Computed values

## ZrTaSiGe (space group Pmmm)
WC results
remark: doubtful: it includes the strain energy of another functional's geometry
ΔE_mix vs. Pmmm Zr2SiGe and Pmmm Ta2SiGe: 23.11 meV atom⁻¹